r2SCAN+rVV10 run on ZrO2(-111) (monoclinic, hydroxylated, bridging OH at 4.5 nm⁻²), C atom (bonded to 3 H and C; one of 2 alike) of intact adsorbed AlMe2(OiPr), 0.75 nm⁻² coverage (remark: a bond of the surface opens) finished: C–H bond length = 1.09 Å, length of the C–C bond = 1.52 Å, vertical distance above the highest heavy atom of the adsorbate-free surface = 2.4 Å
r2SCAN+rVV10 run on hydroxylated m-HfO2(-111) (2.3 terminal OH and 2.3 μ-OH per nm²), band of the torsion of OH bonded to Hf (mixed with the motion of the slab's own bonds; one mode per cell) at the reacting site before the step O-H* + MoOCl4 → O-MoOCl3* + HCl, supercell cross-section 1.3 nm² (remark: not checked against measurements; other bonds also changed, which the equation doesn't show; less sure, as it couples to atoms that were held) finished: integrated IR absorption intensity per cell, polarised along the surface normal = 21 km/mol